| compound | system | theory | remark | result |
|---|---|---|---|---|
| interstitial H in amorphous In-Ga-Zn oxide (In:Ga:Zn = 10:1:1) | 177-atom sample no. 7, Fermi level at the conduction band minimum, against ½H2 | DD-PBE0 | a learned potential made the glass; the activation energy is too high, to judge by measurements | lowest formation energy plus long-range migration barrier (charge +1) -0.03 eV |
| V_O defect in amorphous Ga₂O₃ | 180-atom supercell, sample 1, EF at the CBM, referenced to ½O₂ | HISS | a learned potential made the glass; not checked against measurements | lowest formation energy plus long-range migration barrier (charge +2) 6.79 eV |